Computed values

compound	system	theory	remark	Cartesian force constant of the bonded pair projected onto the bond axis [eV/Å²]	proportion of the band due to the named motion [%]
AlN(10-10), with one NH2 on each top Al and one H on each top N	band of the Al-N stretch of NH2 bonded to Al (mixed with the motion of the slab's own bonds; one mode per cell) at the reacting site after the step N-H* + Hf(NEtMe)4 → N-Hf(NEtMe)3* + HNEtMe, 0.9 nm² cell	r2SCAN+rVV10	noisy force constants; the product may have lower forms	15.8	75